Simulation summary

H atom on Rh(111) precovered with 2.5 N,N′-dimethylacetamidinate (Me-amd) groups per nm², 1.57 nm² cell, Me-amd: N,N'-dimethylacetamidinate / r2SCAN+rVV10//rev-vdW-DF2 (remark: the same calculation in rev-vdW-DF2 missed its lab check on clean surfaces; the slab's lower magnetic state isn't used) / formation energy (against H2(g)): -0.62 eV
atomic Ta adsorbed on Al-terminated Al3Ta(110) precovered with 17.2 Al per nm², 1.4 nm² cell / rev-vdW-DF2 (remark: this method missed its lab check on clean surfaces; the surface itself rearranges; an adsorbed state may be short-lived) / formation energy (against Ta(s)): 2.19 eV / change in adsorption energy from the clean surface (positive if weaker): 0.00 eV